With DFT (PBE), we obtain for Na₂H₂NI [Pm] a density of 2.966 g/cm^3, an average nearest-neighbor distance of 1.890 Å, a lattice parameter a of 4.441 Å, a cell parameter along the b axis of 3.320 Å, a cell length c of 7.174 Å and a cell angle beta (conventional cell) of 90.19 degrees.
Calculations on Sn₂FeNbO₆ [P4/mmm] with DFT (PBEsol) yield a density of 6.646 g/cm^3, an average nearest-neighbor distance of 2.072 Å, a lattice parameter a of 3.931 Å, a cell length c of 7.794 Å and an avg. NN distance at the Sn site (12 neighbors) of 2.781 Å.